Compound	Symmetry	Case	Theory	Remark	Result
lone Co atom on free-standing graphene with a V3 trivacancy	-	-	RPBE on r²SCAN+rVV10 geometries	the same calculation in r2SCAN+rVV10 missed its lab check	binding strength at the deepest site, measured from the isolated atom (positive if bound) 5.22 eV; transition-state energy relative to the isolated atom, for passage through the sheet -5.23 eV; energy at the most stable site relative to an adatom on the pristine sheet -5.08 eV; saddle-point energy for permeation through the sheet, relative to an adatom on the pristine sheet -5.09 eV
one Li atom on free-standing monolayer h-BN with a six-atom hole (one ring) whose 6 rim atoms each carry one H	-	-	RPBE on r²SCAN+rVV10 geometries	the same calculation in r2SCAN+rVV10 missed its lab check	binding strength at the deepest site, measured from the isolated atom (positive if bound) 0.06 eV; transition-state energy relative to the isolated atom, for passage through the sheet 0.33 eV; energy at the most stable site relative to an adatom on the pristine sheet -0.13 eV; saddle-point energy for permeation through the sheet, relative to an adatom on the pristine sheet 0.27 eV
K/h-BN free-standing monolayer with a pentagon-heptagon grain boundary, tilt angle 21.8°, homoelemental B-B bonds (one K atom)	-	-	rev-vdW-DF2 on r²SCAN+rVV10 geometries	the same calculation in r2SCAN+rVV10 missed its lab check	binding strength at the deepest site, measured from the isolated atom (positive if bound) 0.49 eV; transition-state energy relative to the isolated atom, for passage through the sheet 7.72 eV; energy at the most stable site relative to an adatom on the pristine sheet -0.27 eV; saddle-point energy for permeation through the sheet, relative to an adatom on the pristine sheet 7.93 eV
single Ag atom on suspended 1H-MoS₂ monolayer with a nearest opposite-face pair of S vacancies at 6% biaxial tension	-	-	r²SCAN+rVV10	this method missed its lab check	binding strength at the deepest site, measured from the isolated atom (positive if bound) 3.36 eV; transition-state energy relative to the isolated atom, for passage through the sheet -2.54 eV; most favorable site energy measured from bulk silver -0.20 eV; relative energy of the pass-through transition state (zero: Ag atom in its bulk) 0.62 eV; energy at the most stable site relative to an adatom on the pristine sheet -1.93 eV; saddle-point energy for permeation through the sheet, relative to an adatom on the pristine sheet -1.11 eV
one Li atom on free-standing monolayer InSe with one Se vacancy in the upper face	-	-	rev-vdW-DF2 on r²SCAN+rVV10 geometries	the same calculation in r2SCAN+rVV10 missed its lab check	binding strength at the deepest site, measured from the isolated atom (positive if bound) 2.33 eV; transition-state energy relative to the isolated atom, for passage through the sheet -1.15 eV; energy at the most stable site relative to an adatom on the pristine sheet -0.54 eV; saddle-point energy for permeation through the sheet, relative to an adatom on the pristine sheet 0.64 eV
Cu	Fm3̄m	substitutional-interstitial Al-N pair (Al on the Cu site), supercell of 108 sites, pair distance 1.85 Å, 4 shared host neighbours, N with 5 neighbouring Cu	r2SCAN meta-GGA	not checked against measurements	E_bind (> 0 attractive, < 0 repulsive) 0.380 eV
one Mg adatom on free-standing monolayer h-BN with a four-atom hole (one N and its three neighbours) whose 6 rim atoms each carry one H	-	-	rev-vdW-DF2 on r²SCAN+rVV10 geometries	the same calculation in r2SCAN+rVV10 missed its lab check	binding strength at the deepest site, measured from the isolated atom (positive if bound) 0.19 eV; transition-state energy relative to the isolated atom, for passage through the sheet 1.69 eV; energy at the most stable site relative to an adatom on the pristine sheet -0.04 eV; saddle-point energy for permeation through the sheet, relative to an adatom on the pristine sheet 1.84 eV
lone Mg atom on free-standing graphene with a triangular tetravacancy (central C and its three neighbours missing) singly H-terminated at its 6 rim sites	-	-	r²SCAN+rVV10	this method missed its lab check	binding strength at the deepest site, measured from the isolated atom (positive if bound) 0.48 eV; transition-state energy relative to the isolated atom, for passage through the sheet 0.53 eV; most favorable site energy measured from bulk magnesium 1.33 eV; relative energy of the pass-through transition state (zero: Mg atom in its bulk) 2.34 eV; energy at the most stable site relative to an adatom on the pristine sheet -0.34 eV; saddle-point energy for permeation through the sheet, relative to an adatom on the pristine sheet 0.67 eV
Al	Fm3̄m	Ru–Ru solute pair (both atoms on Al lattice sites), cell with 108 lattice sites, actual separation 4.03 Å, nominal site separation 3.99 Å, 4 mutual host neighbours	RPBE on rescaled r²SCAN geometries	the same calculation in r2SCAN missed its lab check on indium's pairs in Cu and Ag; takes r2SCAN's k-mesh correction, which is too large for this functional; the interaction reaches far, so further shells and periodic images may matter; may not be converged with the k-mesh	E_bind (> 0 attractive, < 0 repulsive) 0.117 eV
one Li atom on free-standing graphene with a divacancy rebuilt as three pentagons and three heptagons	-	-	r²SCAN+rVV10	this method missed its lab check	binding strength at the deepest site, measured from the isolated atom (positive if bound) 2.66 eV; transition-state energy relative to the isolated atom, for passage through the sheet 0.17 eV; most favorable site energy measured from bulk lithium -1.04 eV; relative energy of the pass-through transition state (zero: Li atom in its bulk) 1.79 eV; energy at the most stable site relative to an adatom on the pristine sheet -1.27 eV; saddle-point energy for permeation through the sheet, relative to an adatom on the pristine sheet 1.56 eV
single Ir atom on free-standing graphene with a V_C monovacancy, 6% biaxial tensile strain	-	-	RPBE on r²SCAN+rVV10 geometries	the same calculation in r2SCAN+rVV10 missed its lab check	binding strength at the deepest site, measured from the isolated atom (positive if bound) 9.78 eV; transition-state energy relative to the isolated atom, for passage through the sheet -8.55 eV; energy at the most stable site relative to an adatom on the pristine sheet -8.62 eV; saddle-point energy for permeation through the sheet, relative to an adatom on the pristine sheet -7.39 eV
single Hf atom on freestanding graphene containing a 21.8° tilt grain boundary composed of 5-7 rings	-	-	r²SCAN+rVV10	this method missed its lab check	binding strength at the deepest site, measured from the isolated atom (positive if bound) 2.77 eV; transition-state energy relative to the isolated atom, for passage through the sheet 1.69 eV; most favorable site energy measured from bulk hafnium 3.92 eV; relative energy of the pass-through transition state (zero: Hf atom in its bulk) 8.38 eV; energy at the most stable site relative to an adatom on the pristine sheet -1.13 eV; saddle-point energy for permeation through the sheet, relative to an adatom on the pristine sheet 3.33 eV
one Ir atom on suspended single-layer 1H-MoTe₂ with two vertically aligned Te vacancies, one per face	-	-	rev-vdW-DF2 on r²SCAN+rVV10 geometries	the same calculation in r2SCAN+rVV10 missed its lab check	binding strength at the deepest site, measured from the isolated atom (positive if bound) 7.08 eV; transition-state energy relative to the isolated atom, for passage through the sheet -6.90 eV; energy at the most stable site relative to an adatom on the pristine sheet -3.42 eV; saddle-point energy for permeation through the sheet, relative to an adatom on the pristine sheet -3.24 eV
single Na atom on a suspended 1T-PtSe₂ monolayer containing a single Pt vacancy	-	-	HSE06+rVV10 on r²SCAN+rVV10 geometries	the same calculation in r2SCAN+rVV10 missed its lab check; a much deeper state that heals the lattice may be missing	binding strength at the deepest site, measured from the isolated atom (positive if bound) 2.58 eV; energy at the most stable site relative to an adatom on the pristine sheet -0.97 eV
one Ni atom on free-standing monolayer h-BN with a six-atom hole (one ring)	-	-	r²SCAN+rVV10	this method missed its lab check	binding strength at the deepest site, measured from the isolated atom (positive if bound) 5.04 eV; most favorable site energy measured from bulk nickel -0.19 eV; energy at the most stable site relative to an adatom on the pristine sheet -4.38 eV
single Zr atom on freestanding pristine monolayer GaS	-	-	rev-vdW-DF2 on r²SCAN+rVV10 geometries	the same calculation in r2SCAN+rVV10 missed its lab check; the atom pulls one of the sheet's from its place; a lower state that displaces an atom of the sheet isn't counted	binding strength at the deepest site, measured from the isolated atom (positive if bound) 3.60 eV
single Nb atom on unsupported 1H-phase WSe₂ monolayer with one W atom removed	-	-	r²SCAN+rVV10	this method missed its lab check	binding strength at the deepest site, measured from the isolated atom (positive if bound) 13.21 eV; transition-state energy relative to the isolated atom, for passage through the sheet -5.36 eV; most favorable site energy measured from bulk niobium -6.44 eV; relative energy of the pass-through transition state (zero: Nb atom in its bulk) 1.40 eV; energy at the most stable site relative to an adatom on the pristine sheet -11.51 eV; saddle-point energy for permeation through the sheet, relative to an adatom on the pristine sheet -3.67 eV
single Hf atom on suspended monolayer h-BN with a six-atom nanopore (one ring missing)	-	-	rev-vdW-DF2 on r²SCAN+rVV10 geometries	the same calculation in r2SCAN+rVV10 missed its lab check	binding strength at the deepest site, measured from the isolated atom (positive if bound) 8.16 eV; energy at the most stable site relative to an adatom on the pristine sheet -7.39 eV
one In atom on suspended single-layer 1H-MoTe₂ with two vertically aligned Te vacancies, one per face	-	-	rev-vdW-DF2 on r²SCAN+rVV10 geometries	the same calculation in r2SCAN+rVV10 missed its lab check	binding strength at the deepest site, measured from the isolated atom (positive if bound) 2.08 eV; energy at the most stable site relative to an adatom on the pristine sheet -0.93 eV
single Re atom on suspended monolayer h-BN with a six-atom nanopore (one ring missing)	-	-	r²SCAN+rVV10	this method missed its lab check; a second code binds it more weakly	binding strength at the deepest site, measured from the isolated atom (positive if bound) 6.49 eV
Sn single atom + V_S(top) in free-standing 1T-SnS₂ monolayer	-	-	HSE06+rVV10 on r²SCAN+rVV10 geometries	the same calculation in r2SCAN+rVV10 missed its lab check; a site away from the opening is lower	binding strength at the deepest site, measured from the isolated atom (positive if bound) 3.52 eV; energy at the most stable site relative to an adatom on the pristine sheet -1.24 eV
isolated Sr atom on free-standing monolayer h-BN with a tetravacancy (one N and its 3 neighbours removed) whose 6 rim sites are occupied by O	-	-	HSE06+rVV10 on r²SCAN+rVV10 geometries	the same calculation in r2SCAN+rVV10 missed its lab check	binding strength at the deepest site, measured from the isolated atom (positive if bound) 1.19 eV; energy at the most stable site relative to an adatom on the pristine sheet -0.96 eV
one tantalum atom on an unsupported 1T-TiS₂ monolayer with two sulfur vacancies, one on each side, at the closest possible distance	-	-	HSE06+rVV10 on r²SCAN+rVV10 geometries	the same calculation in r2SCAN+rVV10 missed its lab check; includes a lasting relaxation of the sheet; the empty opening is metastable; a lower state that displaces an atom of the sheet isn't counted	binding strength at the deepest site, measured from the isolated atom (positive if bound) 7.05 eV; energy at the most stable site relative to an adatom on the pristine sheet -0.92 eV
one Ta atom on free-standing monolayer 1T-PtSe2 with one Pt vacancy	-	-	r²SCAN+rVV10	this method missed its lab check; the atom pulls one of the sheet's from its place; a much deeper state that heals the lattice may be missing	binding strength at the deepest site, measured from the isolated atom (positive if bound) 12.33 eV; most favorable site energy measured from bulk tantalum -4.02 eV